Computed values

Al1 Mo1 Nb1 Ti3 (space group I4/mmm) / DFT-HSE06 / calculated E_gap: 0.00 eV
B2 N1 Rh2 Sr1 (space group I4/mmm), at p = 10 GPa / DFT-r2SCAN / relative volume variation: -4.706 %
C4 Co1 Hg1 N4 S1 Se3 (space group P1) / DFT-HSE06 / net magnetization: 0.21 μB per atom
Mg3Zn3S4Te2 (space group P3m1) / rev-vdW-DF2 / formation energy per atom: -0.91 eV/atom